We ran MACE-MPA-0 (machine-learned potential) on NaCu3O2 in P-3m1 and found that its lowest zone-center optical phonon frequency (negative if imaginary) is -81.30 1/cm.
We ran vdW-DF3-opt1 on Mg2Hg2Se3Te in P3m1 and found that its lowest zone-center optical phonon frequency (negative if imaginary) is 16.03 1/cm.
When BaPbGe2O6 in Fm-3m is calculated with r2SCAN meta-GGA, the lowest zone-center optical phonon frequency (negative if imaginary) is 52.00 1/cm.
When zinc-blende mercury(II) selenide in F-43m (under biaxial strain of +2% in the (110) plane, other dimensions fixed) is calculated with r2SCAN meta-GGA, the lowest zone-center optical phonon frequency (negative if imaginary) is 101.4 1/cm.
We ran PET-OMat-S (machine-learned potential) on SnSi7 in Cm and found that its lowest zone-center optical phonon frequency (negative if imaginary) is 70.14 1/cm.
We ran HSE06 hybrid DFT on PbSi3CGe3 in Pmm2 and found that its lowest zone-center optical phonon frequency (negative if imaginary) is 82.62 1/cm.
We ran modified Tersoff (force field) on hexagonal diamond elemental silicon and found that its lowest zone-center optical phonon frequency (negative if imaginary) is 184.1 1/cm.
When half-Heusler MgCuSb (constrained to the MgRhSb lattice) is calculated with PET-OMat-S (machine-learned potential), the lowest zone-center optical phonon frequency (negative if imaginary) is 153.3 1/cm.
When AlLa2 in P4/mmm is calculated with DFT (PBEsol), the lowest zone-center optical phonon frequency (negative if imaginary) is 46.58 1/cm.
We ran HSE06+D3(BJ) on 1T-TaSe2 in P-3m1 (+2% uniaxial strain along [1-100], other dimensions held) and found that its lowest zone-center optical phonon frequency (negative if imaginary) is 159.9 1/cm.
When GaAl4BAs6 in Cm is calculated with r2SCAN meta-GGA, the lowest zone-center optical phonon frequency (negative if imaginary) is 65.77 1/cm.
We ran r2SCAN meta-GGA on AgInSe2 in R-3m (+1.5% biaxial strain in the (11-20) plane, other dimensions held) and found that its lowest zone-center optical phonon frequency (negative if imaginary) is 29.20 1/cm.
We ran r2SCAN meta-GGA on MgCdPt2In2 in P-4m2 ((001)-plane biaxial strain: -2%) and found that its lowest zone-center optical phonon frequency (negative if imaginary) is 77.74 1/cm.
When VTiSn2C4 in P3m1 is calculated with PET-OMat-S (machine-learned potential), the lowest zone-center optical phonon frequency (negative if imaginary) is 41.60 1/cm.
We ran rev-vdW-DF2 on SiBiSe3 in R-3 and found that its lowest zone-center optical phonon frequency (negative if imaginary) is 31.17 1/cm.
When C15 LaCo2 in Fd-3m is calculated with optPBE-vdW (remark: doubtful), the lowest zone-center optical phonon frequency (negative if imaginary) is 84.33 1/cm.
We ran rVV10 on boron nitride (BN) in Fmm2 and found that its lowest zone-center optical phonon frequency (negative if imaginary) is 750.0 1/cm.
When HfZrCo4 in F-43m is calculated with MACE-MPA-0 (machine-learned potential), the lowest zone-center optical phonon frequency (negative if imaginary) is 100.8 1/cm.
When Pd8Te in I4/mmm (-2% [001] uniaxial strain) is calculated with DFT (PBEsol), the lowest zone-center optical phonon frequency (negative if imaginary) is 84.57 1/cm.
We ran r2SCAN meta-GGA on CaY2Cu2Au in I4mm (constrained to the CaY2Pt2Au lattice) and found that its lowest zone-center optical phonon frequency (negative if imaginary) is 34.72 1/cm.
When TiGeO4 in I-4m2 is calculated with DFT (PBEsol), the lowest zone-center optical phonon frequency (negative if imaginary) is 187.2 1/cm, the average high-frequency dielectric constant is 5.337, the directionally averaged long-wavelength refractive index is 2.310 and the birefringence n∥ − n⊥ relative to the optic axis is 0.017.
We ran SevenNet-l3i5+D3(BJ) (machine-learned potential) on LiZnAsO4 in I-4 (constrained to the LiZnPO4 lattice) and found that its lowest zone-center optical phonon frequency (negative if imaginary) is 153.9 1/cm.
We ran r2SCAN meta-GGA on SrAgZnGa in R3m and found that its lowest zone-center optical phonon frequency (negative if imaginary) is 53.12 1/cm.
When K2NaH2F in Cm (-2.4% biaxial strain in the (001) plane) is calculated with r2SCAN meta-GGA, the lowest zone-center optical phonon frequency (negative if imaginary) is 69.17 1/cm, the average high-frequency dielectric constant is 2.434 and the directionally averaged long-wavelength refractive index is 1.560.
When RbCdGaBr6 in P312 (constrained to the RbCdInBr6 lattice) is calculated with r2SCAN meta-GGA, the lowest zone-center optical phonon frequency (negative if imaginary) is 36.32 1/cm, the average high-frequency dielectric constant is 3.035, the directionally averaged long-wavelength refractive index is 1.742 and the birefringence n∥ − n⊥ relative to the optic axis is -0.175.
We ran r2SCAN meta-GGA on Tl2NaInF6 in I4/m and found that its lowest zone-center optical phonon frequency (negative if imaginary) is 12.90 1/cm, its average high-frequency dielectric constant is 2.853, its directionally averaged long-wavelength refractive index is 1.689 and its birefringence n∥ − n⊥ relative to the optic axis is 0.002.
We ran PET-OMAD-S (machine-learned potential) on Co2SnSi2 in P-3m1 and found that its lowest zone-center optical phonon frequency (negative if imaginary) is 68.20 1/cm.
We ran HSE06 hybrid DFT on tricopper silicide (Cu3Si) in Pm-3m (constrained to the Cu3Ge lattice) and found that its lowest zone-center optical phonon frequency (negative if imaginary) is 116.1 1/cm.
We ran PET-MAD-S 1.6 (machine-learned potential) on RbLi2CuSe2 in I4mm and found that its lowest zone-center optical phonon frequency (negative if imaginary) is 26.62 1/cm.
When SrZnAsF in P4/nmm (on the lattice of BaZnAsF) is calculated with DFT-LDA (remark: doubtful), the lowest zone-center optical phonon frequency (negative if imaginary) is 49.28 1/cm.
We ran rVV10 on AuBr3 in P-1 (at 1.5 GPa) and found that its lowest zone-center optical phonon frequency (negative if imaginary) is 47.61 1/cm.
When In3Ga5Se5S3 in P3m1 is calculated with rVV10, the lowest zone-center optical phonon frequency (negative if imaginary) is 13.17 1/cm.